Calculated properties

Calculations on Ga3PAs2 (No. 9) with HSE06 yield a separation of the closest pair of atoms of 2.372 Å.
Calculations on Pb2HgO2Cl2 (C2/m) with r2SCAN yield a separation of the closest pair of atoms of 2.057 Å.
Calculations on Ti2Se3 (No. 11) with r2SCAN yield a separation of the closest pair of atoms of 2.509 Å.
With r2SCAN, we obtain for TaRh (No. 10) a separation of the closest pair of atoms of 2.730 Å.
With r2SCAN, we obtain for AgAl (No. 11) a separation of the closest pair of atoms of 2.668 Å.
Calculations on ordered Pb2CdS1.5Se1.5 (No. 12) with r2SCAN yield a separation of the closest pair of atoms of 2.713 Å.
With PBEsol, we obtain for SrLaAgSe3 (P21/m) a separation of the closest pair of atoms of 2.604 Å.
With PBEsol, we obtain for InGeTe3 (No. 11) a separation of the closest pair of atoms of 2.768 Å.
Calculations on La2PdGe2 (C2/m) with r2SCAN yield a separation of the closest pair of atoms of 2.484 Å.
Calculations on W3Ag2 (No. 12) with PBEsol yield a separation of the closest pair of atoms of 2.647 Å.
With HSE06, we obtain for monoclinic GeO2 a separation of the closest pair of atoms of 1.858 Å.
Calculations on CoAgCu (No. 12) with r2SCAN yield a separation of the closest pair of atoms of 2.444 Å.
Calculations on Rb2NbBr2I4 (No. 12) with r2SCAN yield a separation of the closest pair of atoms of 2.546 Å.
Calculations on Cu2HfS3 (P21/m) with r2SCAN yield a separation of the closest pair of atoms of 2.237 Å.
Calculations on Ta5Mo3 (No. 12) with r2SCAN yield a separation of the closest pair of atoms of 2.735 Å.
Calculations on Pt3AgCu8 (No. 12) with r2SCAN yield a separation of the closest pair of atoms of 2.556 Å.
With HSE06, we obtain for Ga3Al2NP4 (Cm) a separation of the closest pair of atoms of 1.897 Å.
Calculations on NiGeP3 (Cc) with r2SCAN yield a separation of the closest pair of atoms of 2.215 Å.
With r2SCAN, we obtain for Ta5Mo (No. 12) a separation of the closest pair of atoms of 2.763 Å.
Calculations on LiRuO3 (No. 11) with r2SCAN yield a separation of the closest pair of atoms of 1.800 Å.
With HSE06, we obtain for NaAgF2 (No. 12) a separation of the closest pair of atoms of 2.049 Å.
Calculations on PtPd6Au2 (No. 12) with r2SCAN yield a separation of the closest pair of atoms of 2.736 Å.
With PBEsol, we obtain for TeSe5 (No. 5) a separation of the closest pair of atoms of 2.439 Å.
Calculations on Rh4NiZn (No. 12) with r2SCAN yield a separation of the closest pair of atoms of 2.610 Å.